First-principles data

Within PET-MAD-S 1.6 (machine-learned potential), AuZn2 (space group I4/mmm) (uniaxial strain ∥ [110]: +1.5%) is found to have a volume of 15.4 Å³ per atom. Within DFT (PBE), Mo4MnSi3 (space group I4/mcm) is found to have a calculated gap between filled and empty bands at the mesh's k-points, which can be wider than the band gap (0 if under 0.1 eV) of 0.00 eV.